Calculated properties

Hf substituted at the Ru position in non-crystalline Ru70Ta30 (mean over sites) was studied in PBEsol on r²SCAN geometries (remark: not checked against measurements; a learned potential made the glass; some hops differ from the host atom's; only 2 sites gave a value; sites were chosen for an easy hop of the host's atom), where its attractive interaction energy with a neighbouring Ru vacancy (negative if repulsive) equals 0.81 eV.

Within ωB97M-V//ωB97X-D3(BJ), the gas-phase WBr5···SiH(CH3)3 adduct formed prior to ligand exchange to WHBr4 and SiBr(CH3)3 (doublet) (remark: not checked against measurements; strong spin-orbit coupling is left out) is found to have a ΔH(298 K) relative to separated reactants of -49.8 kJ/mol.

Within LAK on r²SCAN geometries, an O atom (bonded to 3 In and 1 Zn; 3.02 Å from the defect) at an O vacancy holding one H (charge +1; as H on metal; the missing O was bonded to 2 In and 2 Ga; nearest metals Ga at 1.9 Å, In at 2.3 Å, Ga at 2.5 Å, In at 2.8 Å and Ga at 3.6 Å) in amorphous InGaZnO_x (In/Ga/Zn molar ratio 2/3/1) (remark: such values missed their lab check; a learned potential made the glass) is found to have an electric quadrupole coupling constant C_Q of the O-17 nucleus of -2.67 MHz.

Within DD-r²SCAN, a hydrogen–scandium defect pair (H_i–Sc_Ga) in wurtzite gallium nitride [P63mc] (in its lowest form at each charge) (remark: not checked against measurements) is found to have a lowest principal value of the elastic dipole tensor for q = +1, EF = E_VBM (positive = expansive) of 7.8 eV, a second-largest principal value of the elastic dipole tensor Pij at q = +1 with the Fermi level at the valence band edge (positive sign for expansion) of 11.7 eV and a P1 in the +1 charge state for EF = Ev (elastic dipole principal values ordered P1 ≥ P2 ≥ P3, positive for dilatation of the crystal) of 14.1 eV.

Within rev-vdW-DF2, atomic Br adsorbed on Al-terminated D023-ZrAl3(110) (remark: this method missed its lab check) is found to have an adsorbate binding energy (negative = attractive) of -3.62 eV and an E_form using HBr gas and H2 gas as references of -1.94 eV.

An In atom (bonded to 6 O; 3.32 Å from the defect) at interstitial H (charge +1; as a hydroxyl; nearest metals In at 2.6 Å, In at 2.6 Å, In at 2.6 Å, In at 2.8 Å and Zn at 2.8 Å) in amorphous indium-zinc oxide (5:1 In:Zn) was studied in LAK on r²SCAN geometries (remark: such values missed their lab check, which had only other elements; a learned potential made the glass; includes a lasting rearrangement of the glass), where its QCC C_Q for In-115 equals -111 MHz.

Within r²SCAN, an O atom (bonded to 1 In and 2 Ga; 2.53 Å from the defect) at an O vacancy (charge 0; the missing O was bonded to 2 In and 2 Ga; nearest metals Ga at 1.8 Å, In at 1.9 Å, Ga at 2.4 Å, In at 2.6 Å and Ga at 3.4 Å) in low-density amorphous InGaZnO4 (5.53 g/cm³) (remark: not checked against measurements; a learned potential made the glass; with the core hole its sign may differ) is found to have an initial-state oxygen 1s core-electron binding energy minus its mean value in the film without defects of 0.03 eV and a defect-induced initial-state shift in the O 1s binding energy of the same atom of -0.06 eV.

Fe_6 on one layer of hexagonal BN (h-BN) (lowest form found, unreacted with the surface) was studied in rev-vdW-DF2 (remark: the same calculation in r2SCAN+rVV10 missed its lab check), where its cluster binding energy per atom vs. separated adatoms on the surface (positive = bound) equals 2.51 eV, its reaction energy for cluster(N) → cluster(N−1) + isolated adatom, all adsorbed equals 3.56 eV, its formation energy per metal atom (reference: bulk metal) equals 2.23 eV, its mean adsorption energy per atom relative to free atoms (positive = exothermic) equals 2.80 eV, its splitting energy into 4-atom + 2-atom adsorbed clusters equals 4.58 eV and its splitting energy into 3-atom + 3-atom adsorbed clusters equals 4.81 eV.

Within r²SCAN+rVV10//rev-vdW-DF2, the reaction [RhCl(CO)2]2(g) → 2 Rh(s) + 2 C(s) + 2 CO2(g) + Cl2(g) (remark: this method missed its lab check, putting depositions too far uphill) is found to have a ΔE_elec of reaction of 0.23 eV, a reaction free energy at 200 °C with each gas at 1 bar of -0.64 eV, a reaction free energy at 300 °C with each gas at 1 bar of -0.81 eV and a reaction free energy at 400 °C with each gas at 1 bar of -0.98 eV.

A nitrogen–yttrium defect pair (N_i–Y_Al) in wurtzite aluminum nitride (charge +2, spin 1/2, about C1 symmetry, nucleus: Al with 4 N at 1.82 to 1.96 Å, 2.79 Å from the atom with the most spin) was studied in HSE, where its quadrupole coupling constant CQ(²⁷Al) equals 19.6 MHz, its asymmetry parameter of the electric-field-gradient (EFG) tensor equals 0.23, its Voronoi spin population of the atom equals 0.027 electrons, its s contribution to the site's PAW-sphere spin magnetisation equals 0.003 electrons, its atomic p spin population ρp (PAW sphere) equals 0.015 electrons and its atomic d spin population ρd (PAW sphere) equals 0.008 electrons.

Within r²SCAN + Kubo-Greenwood on PBEsol geometries, Ge randomly substituted for Ir in cubic iridium (Ir) [Fm-3m] (5.8 per 100 lattice sites, atoms at rest, averaged over directions) is found to have a residual resistivity ρ0 of 25.6 uOhm cm and a concentration-normalised residual resistivity of the defects of 4.4 μΩ cm per % of sites.

Within r²SCAN+rVV10, the band of the rock of CH2 bonded to two Mo and O (mixed with the twist of CH2 bonded to two Mo and O; one mode per cell) at the reacting site after the step OMe* → H2C=O* + H* (earlier: OMe is adsorbed alone) on bare Mo(110) (1.1 nm² cell) (remark: the product may have lower forms) is found to have a share of the assigned vibration in the band of 73 %.

A surface F atom (bonded to Si of the adsorbate; level with the adsorbate-free surface's top heavy atom) beside reacted SiH2I2 (split into FH2ISi (with F from the slab, with no bond to the surface) and I (on Si)) on 2×1-reconstructed Si(100) slab with both atoms of every dimer singly F-terminated (coverage 0.85 per nm²) was studied in HSE06 ΔSCF on r²SCAN+rVV10 geometries (remark: its lab check passed, but had no case like this; other products may be lower), where its EB(F 1s) (adsorbate-free surface E_vac = 0, calibrated to one experimental line) equals 692.01 eV.

Within HSE, an N vacancy near the interface of Si3N4 on GaN(1-100) (3.4 Å into the GaN from interface 2, at a site bonded to 4 Ga) (remark: one site in one model) is found to have a M_tot (spin) for charge state 0 of 1 Bohr magnetons, a shortest Ga-Ga distance across the vacancy in charge state 0 of 2.93 angstrom and a largest atomic Hirshfeld spin population, on Ga, charge state 0 of 0.17 Bohr magnetons.

A tin–magnesium defect pair (Sn_In–Mg_In) in bixbyite indium oxide (charge +1, spin 1/2, on the In site with 6 O at a mean 2.18 Å and the In site with 6 O at a mean 2.19 Å, about C1 symmetry, nucleus: In with 6 O at 2.11 to 2.29 Å, 2.29 Å from the atom with the most spin) was studied in PBEsol on HSE06 geometries, where its e²Qq/h of ¹¹⁵In equals 155 MHz and its Voronoi spin population of the atom equals -0.004 electrons.

A hydrogen interstitial in cubic indium phosphide [F-43m] (charge +1) was studied in PBEsol (partly with r²SCAN force constants) + T-matrix (remark: not checked against measurements; the defect's scattering is probably a little low; a charged defect's resonance can depend on the cell's size; rough, as an atom is too loosely held to be harmonic), where its lowest phonon scattering resonance frequency (sharp or broad) from phase-shift analysis equals 1.2 THz.

gaseous VO(OMe)3 (name: trimethoxooxovanadium) was studied in binary-encounter-Bethe (BEB) theory on G0W0 levels//ωB97X-D3(BJ) (remark: not checked against measurements), where its total electron ionization cross section at 12 eV equals 0.389 Å², its total electron ionization cross section at 15 eV equals 1.99 Å², its total electron ionization cross section at 20 eV equals 5.95 Å², its total electron ionization cross section at 30 eV equals 12.0 Å², its total electron ionization cross section at 50 eV equals 17.6 Å² and its total electron ionization cross section at 70 eV equals 19.3 Å².

Within r²SCAN-D4//ωB97X-D3(BJ), an intermediate of the gas-phase ligand exchange Nb(N(CH3)2)5 + BH3 → NbH(N(CH3)2)4 + BH2N(CH3)2 (singlet, with both the old and the new bonds) (remark: not checked against measurements) is found to have a ΔH(298 K) relative to separated reactants of -173.8 kJ/mol.

orthorhombic nickel germanide (NiGe) [Pnma] (MnP-type structure, axes b < a < c, in shear on (010) along [100], other stresses relaxed) was studied in GGA-PBEsol, where its true shear stress at a shear strain of 1.4% equals 1.67 GPa, its true shear stress at a shear strain of 3.5% equals 4.12 GPa, its true shear stress at a shear strain of 7% equals 7.92 GPa, its true shear stress at a shear strain of 10.5% equals 11.1 GPa, its true shear stress at a shear strain of 14% equals 13.2 GPa and its true shear stress at a shear strain of 15.8% equals 13.7 GPa.

Within HSE, a near-interfacial germanium vacancy in a SiO2/Si0.75Ge0.25 heterostructure ((110) orientation, Si0.75Ge0.25 strained to match Si) (2.8 Å into the Si0.75Ge0.25 from interface 1, at a site bonded to 4 Si) (remark: one site in one model) is found to have a M_tot (spin) for charge state +1 of 1 Bohr magnetons, a shortest Si-Si distance across the vacancy in charge state +1 of 3.07 angstrom and a largest atomic Hirshfeld spin population, on Si, charge state +1 of 0.60 Bohr magnetons.

Within PBEsol on HSE06 geometries, a niobium–lanthanum defect pair (Nb_Hf–La_Hf) in monoclinic hafnium oxide (charge +2, spin 1, about C1 symmetry, nucleus: O with 1 O at 2.09 Å and 4 Hf at 2.20 to 2.51 Å, 8.06 Å from the atom with the most spin) is found to have an isotropic hyperfine parameter a for ¹⁷O of -26.0 MHz, an anisotropic ¹⁷O hyperfine coupling constant b (A∥ = a + 2b) of -32.6 MHz, a ¹⁷O CQ of -5.84 MHz and a Voronoi spin population of the atom of 0.414 electrons.

Within RPBE//rev-vdW-DF2, the reaction CH3CH(CH3)NC(CH3)N* → CH3CH(CH3)NCCH3* + N* on Al/Cu-terminated θ-CuAl2(101) (remark: the surface itself rearranges) is found to have a forward barrier Ea,fwd, referenced to the adsorbed reactant of 1.46 eV.

An O atom (bonded to H and O, and to Zn of the surface; donating an H bond to O; one of 2 alike) of intact adsorbed H2O2 on hydroxylated wurtzite ZnO(0001), with 5.6 bridging OH per nm² (coverage 0.92 per nm²) was studied in r²SCAN on r²SCAN+rVV10 geometries (remark: the slab has an unscreened polarization field; at best metastable, as a reacted form is lower; a bond of the surface opens; less sure, as electrons probably drifted into a level that the hole pulls down), where its Bader charge on core-ionised O, counting the hole's positive charge equals -0.40 e and its gain in QTAIM electron population of the adsorbate due to the core hole (exaggerates the charge transfer) equals 0.41.

gaseous Hf(OMe)4(OMe2)⁺ (doublet, rearranged, cation of: (dimethyl ether)tetramethoxohafnium) was studied in ωB97X-D3(BJ), where its zero-point energy correction equals 6.757 eV.